Crystal, Symmetry, System, Functional, Remark, Result
ordered Ga₀.₆Al₀.₄P₀.₂As₀.₈(010) surface, "Cm, #8", 6.0 Å film, HISS+SOC, -, computed lowest direct bandgap 1.334 eV
lanthanum cobaltate(001) surface, "Pnma, #62", 5.4 Å film, GGA-PBEsol, -, γ_surf 1.20 J/m^2
W-Rh compound WRh₃, "P6₃/mmc, #194", "Cu incorporated on the W sublattice, 1 in 6", optB88-vdW, -, density of states within about 0.4 eV of the Fermi energy 0.832 states/eV per atom
ordered FeSi₃.₅Ge₀.₅As₁.₅P₂.₅, "P1, #1", -, HSE, -, median optical transition energy 4.715 eV
barium osmium hydride Ba₂OsH₆, "Fm-3m, #225", "(111) facet, 18.4 Å film", N12-SX, -, electron affinity χ 1.09 eV
SrMg₅SeS₅, "P1, #1", -, GLLB-SC, -, direction-averaged hole mass m_h (harmonic mean) 0.662 m_0
zirconium nickel silicide ZrNi₂Si₂, "I4/mmm, #139", "Mo incorporated on the Zr sublattice, 1 in 5", r²SCAN, -, density of states within about 0.4 eV of the Fermi energy 0.553 states/eV per atom
In2Al2BAs3P2, Cm, -, PET-OMat-S+D3(BJ) (machine-learned potential), -, bulk modulus 75 GPa
ordered Hf₂BiSb₀.₅As₀.₅, "P-3m1, #164", "Ga incorporated on the As sublattice, 1 in 4", r²SCAN, -, density of states within about 0.4 eV of the Fermi energy 0.382 states/eV per atom
Pd-Cu-Zn compound Pd₉Cu₂Zn, "P4/mmm, #123", "neutral interstitial H, 48-atom cell, from the pure elements", r²SCAN, -, formation enthalpy -0.01 eV
Y-Pt-In compound YPt₂In, -, "(010) surface slab, about 9 Å thick (on the ordered crystal's own axes), with Al for the outermost In", HSE, -, E_vac − E_F 3.75 eV
Mn-Fe-Pd-Ni compound MnFe₂Pd₄Ni₅, "P4/mmm, #123", -, r²SCAN, -, density of states within about 0.4 eV of the Fermi energy 0.604 states/eV per atom; spin polarization ratio near the Fermi energy -52.17 %; maximum spin magnetic moment on a single atom 3.666 μB
iron aluminum silicide Fe₄AlSi₃, "P4/mmm, #123", "neutral Fe-site vacancy, 32-atom cell", HSEsol, -, density of states within about 0.4 eV of the Fermi energy 0.210 states/eV per atom
titanium cobalt silicide TiCoSi, "P-62m, #189", "Cd incorporated on the Ti sublattice, 1 in 9", MACE-MPA-0 (machine-learned potential), -, substitutional energy 2.75 eV
strontium bismuth oxide SrBi₂O₄, "C2/m, #12", "Mg incorporated on the Bi sublattice (site 2 of 2), 1 in 8", HSE06+D3(BJ), -, computed highest occupied to lowest unoccupied eigenvalue gap 2.118 eV; net magnetic moment of the simulation cell (spin only) 1 μB; maximum spin magnetic moment on a single atom 0.719 μB
Be-Hf compound Be₂Hf, "P6/mmm, #191", "(11-20) facet, 15.1 Å film", LDA, -, density of states within about 0.2 eV of the Fermi energy 0.828 states/eV per atom
λ-manganese(IV) oxide(001) surface, -, 4.0 Å film, PBEsol+SOC, not the ground state, maximum spin magnetic moment on a single atom 2.706 μB; largest magnitude of the atomic orbital moment μ_L 0.017 μB
Cr-Pd-Au compound CrPd₂Au₆, "C2/m, #12", -, GGA-PBEsol, not the ground state, bulk modulus 175 GPa
niobium tungsten germanide Nb₄WGe₃, "C2/c, #15", "neutral Ge-site vacancy (next to 8 Nb and 2 W), 32-atom cell", r²SCAN, -, mean outward NN displacement Δr around the defect -0.043 Å; maximum host-atom displacement 0.175 Å
ytterbium copper antimonide YbCuSb, "P6₃/mmc, #194", "neutral Cu-site vacancy, 24-atom cell, from the pure elements", MACE-MPA-0 (machine-learned potential), -, formation enthalpy 0.35 eV
BaPbSrCaTe₄, "P2/m, #10", -, r²SCAN, -, direction-averaged hole mass m_h (harmonic mean) 0.590 m_0; Hill shear modulus 20.94 GPa; Hill Young's modulus E_H 52.66 GPa; enthalpy of mixing ΔH_mix from the P2/m end members Ba₂SrCaTe₄ and Pb₂SrCaTe₄ 21.49 meV atom⁻¹; isotropic Poisson ratio (VRH) 0.257; aggregate compressional wave velocity V_P 3.436 km/s
NaGeSb, "P6₃mc, #186", "Sn incorporated on the Sb sublattice, 1 in 8", r²SCAN, doubtful, net magnetic moment of the simulation cell (spin only) 0.219 μB; maximum spin magnetic moment on a single atom 0.031 μB
ordered Mg₀.₅Zn₀.₅Pd, "I4/mmm, #139", -, r2SCAN+SOC, -, density of states within about 0.4 eV of the Fermi energy 0.255 states/eV per atom
chalcopyrite cadmium germanium diarsenide, "I-42d, #122", "Cu incorporated on the Ge sublattice, 1 in 8", r2SCAN+D3(BJ), -, substitutional energy 1.65 eV